Computed values

Ta$_{2}$Nb$_{2}$MoWN$_{6}$ (P$\bar{6}$) / r2SCAN+rVV10 / density of states within about 0.4 eV of the Fermi level 0.387 states/eV per atom